DFT results

When Zr on Y's site in YOF (P21/c) is calculated with HSE06, the (2-/3-) triple acceptor level above the valence band is 6.60 eV and the (2-/3-) triple acceptor level below the conduction band is 0.06 eV.